Computed values

| formula | symmetry | theory | result | measured |
|---|---|---|---|---|
| rock-salt CaSe | No. 225 | DFT-HSE06 | computed electronic band gap 2.93 eV | band gap 3.85 eV (NaCl structure, 2 K, indirect, X-Gamma) |
| TiAg2Rb2Se4 | No. 21 | DFT-HSE06 | computed smallest direct gap 2.498 eV; harmonic mean of the directional hole effective masses 0.683 mₑ | - |
| InZnCsF6 | No. 149 | DFT-PBEsol | computed electronic band gap 4.34 eV | - |
| AlGaCu2Te4 | No. 82 | DFT (LDA) | harmonic mean of the directional hole effective masses 0.175 mₑ | - |